Within r²SCAN, Li on Al's site next to O on N's site in wurtzite AlN [P63mc] (in its lowest form at each charge) (remark: not checked against measurements) is found to have a defect relaxation volume for q = 0 of 1.4 Å3, a slope of the defect formation energy versus biaxial strain in the (001) plane (tensile positive) for charge state 0 of -89 meV/%, a lowest slope of formation energy vs. tensile strain among defect orientations, uniaxial stress along [100], charge 0 of -34 meV/% and a strain derivative of the defect formation energy for uniaxial stress along [100] (tensile strain positive), charge state 0, maximum over defect orientations of -27 meV/%.

Within optB88-vdW//r2SCAN+rVV10, the reaction O-[C4H12NSi]* + Hf(MeCp)2Me(OMe) → O-Hf(MeCp)2(OMe)* + [C4H12NSi]Me (Hf(MeCp)2Me(OMe) = methoxo(methyl)bis(methylcyclopentadienyl)hafnium) at a full inhibitor layer of bis(dimethylamino)dimethylsilane (bound by SiMe2(NMe2)2 + H* → SiC4H12N* + C2H7N; 2.1 per nm²) on amorphous SiO2 surface bearing 4.1 OH groups per nm² (1.45 nm² surface unit cell) (remark: not checked against measurements; a higher saddle may lie on the way; an unconfirmed saddle; one patch of a glass that a learned potential made; the slab has a lower form) is found to have a ΔETS (vs. separated reactants) of 1.60 eV and an activation barrier relative to the adsorbed state of 2.88 eV.